1. ordered Ga₁.₅Al₀.₅AsN (space group P3m1): LDA DOS near EF (about ±0.2 eV) 0.092 states/eV per atom
2. AlNi₂ (space group Fd3̄m), in the unit cell of Ni₂In: LDA DOS near EF (about ±0.2 eV) 1.354 states/eV per atom, maximum atom-resolved spin moment 0.000 μB
3. IrGe (space group P2₁3): PBEsol DOS near EF (about ±0.2 eV) 0.175 states/eV per atom
4. ordered HgS₀.₈Se₀.₂ (space group I4/mmm): HISS DOS near EF (about ±0.2 eV) 0.212 states/eV per atom